Calculated properties

In the lab, Ge0.6Si0.4 (alloy, amorphous) shows an optical gap of 1.41 eV (film, hydrogenated alloy). When ordered Ge₀.₆Si₀.₄ (R3̄m) (+4.5% biaxial strain in the (0001) plane, other dimensions held) is calculated with HSE06, the theoretical band gap is 0.44 eV. When O₃SrZn₂ (Immm) is calculated with HSE06, the formation energy per atom is -1.93 eV/atom. When Al₅CoSc (P4/mmm) is calculated with PBEsol, the elastic stiffness coefficient c33 is 213.3 GPa, the elastic stiffness coefficient c44 is 75.59 GPa, the Poisson's ratio (Hill) is 0.210, the longitudinal sound speed in the polycrystalline material is 7.626 km/s, the speed of sound (shear waves, polycrystal) is 4.619 km/s and the ΘD (elastic) is 605.5 K. When ordered K₀.₇₅Rb₀.₂₅SrBi (I4mm) is calculated with MACE-MPA-0 (machine-learned potential), the bulk modulus B0 is 13 GPa. When SrScAu2Ga2 (P-3m1) (on the lattice of SrYAu2Ga2) is calculated with LDA+U, the theoretical band gap is 0.00 eV. When PSc₄Se₃ (Pm3̄m) is calculated with r2SCAN, the min. optical phonon freq. at Γ (imag. as negative) is 81.31 cm-1. When GeO₈TiZr₂ (Imm2) is calculated with HSE06, the formation energy per atom is -2.99 eV/atom. We ran LDA on ordered ZnSn₀.₅Si₀.₅As₂ (I4̄2m) (remark: without LO-TO splitting) and found that its ω_max(Γ) is 409 cm-1. We ran HISS on BaScLiSSe2 (Cmcm) (+2% biaxial strain in the (100) plane) and found that its theoretical band gap is 2.55 eV. We ran HSE06 on MoNb₆Sn (Pm3̄) and found that its Voigt–Reuss–Hill shear modulus is 79.77 GPa, its Young's modulus (Voigt–Reuss–Hill average) is 210.4 GPa, its elastic stiffness coefficient c11 is 347.3 GPa, its elastic stiffness coefficient c12 is 117.0 GPa, its elastic stiffness coefficient c44 is 62.14 GPa and its Poisson's ratio (Hill) is 0.319. We ran r2SCAN+D3(BJ) on H (Pa-3) (remark: doubtful: two programs disagree under rVV10) and found that its atomic volume is 12.2 Å3/atom. We ran PET-OMAD-S (machine-learned potential) on BO₄V (I4₁/amd) and found that its elastic stiffness coefficient c44 is 177.1 GPa, its Poisson's ratio (Hill) is 0.251, its longitudinal sound speed in the polycrystalline material is 10.49 km/s, its speed of sound (shear waves, polycrystal) is 6.049 km/s and its ΘD (elastic) is 1005 K.